DFT results

* InGaZnO4 (amorphous, low density, 4.75 g/cm³), O atom (bonded to 1 In and 2 Ga; 3.31 Å from the defect) at an O vacancy (charge 0; the missing O was bonded to 2 In and 1 Ga; nearest metals In at 1.5 Å, Ga at 1.9 Å, Zn at 3.0 Å, In at 3.1 Å and Ga at 3.4 Å): LAK on r2SCAN geometries (remark: such values missed their lab check; a learned potential made the glass; includes a lasting rearrangement of the glass) oxygen-17 quadrupolar coupling C_Q 4.71 MHz